* Zn3MnSe4 [I-42m, No. 121]: r²SCAN pressure derivative of the band gap 54.8 meV/GPa, calculated band gap volume deformation potential -3.39 eV, calculated volume deformation potential of the minimum direct band gap -3.39 eV, volume scaling exponent of the magnetic moment 0.06, bulk modulus (K) 61.8 GPa
* MgGa2SiAs4 [I-42m, No. 121]: r²SCAN pressure derivative of the band gap 81.8 meV/GPa, calculated band gap volume deformation potential -5.62 eV, calculated volume deformation potential of the minimum direct band gap -5.62 eV, bulk modulus (K) 68.7 GPa
* SrLa2SnO6 [R-3]: r²SCAN pressure derivative of the band gap 62.6 meV/GPa, calculated band gap volume deformation potential -6.00 eV, bulk modulus (K) 95.8 GPa
* ThTaN3 [Pm-3m]: r²SCAN pressure derivative of the band gap -7.6 meV/GPa, calculated band gap volume deformation potential 1.97 eV, calculated volume deformation potential of the minimum direct band gap 1.97 eV, bulk modulus (K) 259 GPa
* Ba4In2Se2S5 [P4/mbm, No. 127]: r2SCAN+rVV10 pressure derivative of the band gap -12.1 meV/GPa, calculated band gap volume deformation potential 0.46 eV, calculated volume deformation potential of the minimum direct band gap 0.51 eV, bulk modulus (K) 38.4 GPa
* YCu2ScO2Se2 [P4mm, No. 99]: r²SCAN pressure derivative of the band gap 41.4 meV/GPa, calculated band gap volume deformation potential -3.82 eV, calculated volume deformation potential of the minimum direct band gap -4.56 eV, bulk modulus (K) 92.3 GPa
* TlNbO4 [P2/c]: r²SCAN pressure derivative of the band gap 30.0 meV/GPa, calculated band gap volume deformation potential -4.43 eV, bulk modulus (K) 148 GPa
* Ca5SnTe6 [C2/m]: r2SCAN+rVV10 pressure derivative of the band gap -82.2 meV/GPa, calculated band gap volume deformation potential 3.48 eV, calculated volume deformation potential of the minimum direct band gap 3.11 eV, bulk modulus (K) 42.3 GPa
* BiIn2Te4 [P4/nnc, No. 126]: r2SCAN+rVV10 pressure derivative of the band gap -90.1 meV/GPa, calculated band gap volume deformation potential 1.70 eV, calculated volume deformation potential of the minimum direct band gap 1.68 eV, bulk modulus (K) 18.8 GPa
* TiI2Cl [Amm2]: r2SCAN+U+rVV10 pressure derivative of the band gap -42.6 meV/GPa, calculated band gap volume deformation potential 0.46 eV, calculated volume deformation potential of the minimum direct band gap 0.47 eV, volume scaling exponent of the magnetic moment 0.17, bulk modulus (K) 10.7 GPa
* NiN2Se2 [C2/m, No. 12]: r2SCAN+rVV10 pressure derivative of the band gap -75.6 meV/GPa, calculated band gap volume deformation potential 0.96 eV, calculated volume deformation potential of the minimum direct band gap -0.30 eV, bulk modulus (K) 12.7 GPa
* Bi6MnTe10 [R-3m, No. 166]: r2SCAN+rVV10 pressure derivative of the band gap -120 meV/GPa, calculated band gap volume deformation potential 3.50 eV, calculated volume deformation potential of the minimum direct band gap 3.34 eV, volume scaling exponent of the magnetic moment -0.01, bulk modulus (K) 29.2 GPa
* CsMn(SCN)3 [P21/c, No. 14]: r²SCAN pressure derivative of the band gap -53.1 meV/GPa, calculated band gap volume deformation potential 0.69 eV, calculated volume deformation potential of the minimum direct band gap 0.69 eV, volume scaling exponent of the magnetic moment 0.03, bulk modulus (K) 13.0 GPa
* AgVF5 [C2/c]: r2SCAN+U pressure derivative of the band gap 78.3 meV/GPa, calculated band gap volume deformation potential -1.16 eV, calculated volume deformation potential of the minimum direct band gap -1.31 eV, volume scaling exponent of the magnetic moment -0.13, bulk modulus (K) 14.8 GPa
* Tl2Cu3(SeO3)6 [P-1, No. 2]: r²SCAN pressure derivative of the band gap -19.1 meV/GPa, calculated band gap volume deformation potential 0.47 eV, calculated volume deformation potential of the minimum direct band gap 1.17 eV, volume scaling exponent of the magnetic moment 0.02, bulk modulus (K) 24.8 GPa
* Mg2Mn3O8 [P63mc, No. 186]: r2SCAN+U pressure derivative of the band gap 19.7 meV/GPa, calculated band gap volume deformation potential -2.99 eV, calculated volume deformation potential of the minimum direct band gap -2.00 eV, volume scaling exponent of the magnetic moment 0.35, bulk modulus (K) 152 GPa